First-principles data

With r²SCAN, we obtain for Ti3InN (Pm-3m) a heat of formation of -0.98 eV atom⁻¹.